DD-RSH-CAM with spin-orbit coupling predicts that Ca₂CdSeS₂ (Cmcm) has a calculated E_gap of 3.44 eV. Boltzmann equation in PET-MAD, on a structure that the potential relaxed and DFT didn't gives ZnTe (F-43m) (temperature: 300) a mean LTC at 300 K (phonon Boltzmann equation, machine-learned force field) of 28.28 W/(m·K), a phonon thermal conductivity in the direction of highest conductivity at 300 K from Boltzmann transport calculations with an ML potential of 28.28 W/(m·K), a κL along the lowest-κ direction at 300 K (MLIP, BTE) of 28.28 W/(m·K), a max-to-min anisotropy ratio of the phonon thermal conductivity at 300 K from BTE calculations with a machine-learned force field of 1.00, a κL,avg (300 K, isotopically pure, BTE, MLIP) of 29.64 W/(m·K) and an avg. phonon linewidth/frequency (300 K, BTE, ML potential) of 0.95 %. Measurements on it find a thermal conductivity of 0.18 W/(cm K) (cubic, 300 K).